1. BaTiP2O8 (space group P-3m1): r2SCAN+D3(BJ) static permittivity 14.1
2. HfCo2Au (space group P4/mmm): LDA density of states within about 0.2 eV of the Fermi level 0.743 states/eV per atom, mean Fermi velocity 2.205 10⁵ m/s, spin polarisation near the Fermi level -70.34 %, largest spin moment on one atom 0.507 μB